formula & symmetry & functional & result \\
\hline
Ti$_{5}$In$_{6}$ & No. 71 & r2SCAN meta-GGA & mean Bader basin volume V$_{Bader}$ of Ti 14.0 Å³; mean Bader basin volume V$_{Bader}$ of In 25.2 Å³ \\
K2Cu3MgF12 & R-3m & r2SCAN meta-GGA & Cu 3d partial density of states at the Fermi level per eV per Cu atom 0.91; F 2p partial density of states at the Fermi level per eV per F atom 0.13 \\
EuAlF$_{5}$ & No. 71 & r2SCAN meta-GGA & mean Bader basin volume V$_{Bader}$ of Eu 19.5 Å³; mean Bader basin volume V$_{Bader}$ of Al 3.1 Å³; mean Bader basin volume V$_{Bader}$ of F 16.2 Å³ \\
Cs$_{2}$SnF$_{6}$ & No. 164 & r2SCAN shifted to the HSE06 gap & photon energy at which the direct absorption coefficient reaches 1 μm⁻¹ 8.21 eV; calculated absorption threshold measured from the band-gap energy 0.16 eV; photon energy at which the direct absorption coefficient reaches 10 μm⁻¹ 8.60 eV; optical absorption coefficient for vertical transitions at a wavelength of 589 nm 0.00 per μm; maximum theoretical PV efficiency for a 0.5-micrometer-thick absorber (direct absorption only) 0.0 % \\